Calculated properties

With transition-state theory on rev-vdW-DF2//r2SCAN+rVV10, we obtain for the reaction Hf(NO3)4 → Hf(NO3)3* + NO3* at a full inhibitor layer of (dimethylamino)trimethylsilane (bound by SiMe3(NMe2) + H* → SiC3H9* + C2H7N; 2.5 per nm²) on amorphous HfO2 with 6.7 OH per nm² (1.19 nm² cell, gas at 10 Pa) (remark: not checked against measurements; from a constrained structure, not a true saddle; one patch of a glass that a learned potential made; the product can fall back, so it assumes a further step that takes 1 s; the top may be a constrained point on the way into the layer; the top of the way in, as none of the reaction's own was located; with estimated vibrations) a log10(r_net / s⁻¹) per site at 150 °C, competing reactions neglected of -12.4, a log10(r_net / s⁻¹) per site at 250 °C, competing reactions neglected of -13.1 and a log10(r_net / s⁻¹) per site at 350 °C, competing reactions neglected of -13.5.